DFT results

| Crystal | Space group | Theory | Crystal density [g cm⁻³] | Cohesive energy [eV atom⁻¹] | Electronic DOS g(E_F) [per eV per atom] |
|---|---|---|---|---|---|
| hexagonal Zr3KO2N2 | P63mc | DFT (r2SCAN) | 5.90 | 6.45 | 0.469 |